DFT results

[DFT (PBE)] PbSnTe2 (R-3m), (11-20) slab, 9.2 Å thin film: computed smallest direct gap = 0.782 eV
[DFT (PBE)] TaMoS2Te2 (P-6m2), Sb on the Ta site (Sb_Ta), substituted fraction x = 1/4: density of states within about 0.4 eV of the Fermi level = 0.336 states/eV per atom
[DFT (PBE)] BaPtSi3 (I4mm), neutral Ba vacancy, 25-atom cell (remark: doubtful: the average over energy may be far from the value at the Fermi level itself, and can even change the other way): density of states within about 0.4 eV of the Fermi level = 0.343 states/eV per atom
[PBE+U] O2-type LiCoO2, (11-20) slab, 7.0 Å thin film: ionization energy = 4.70 eV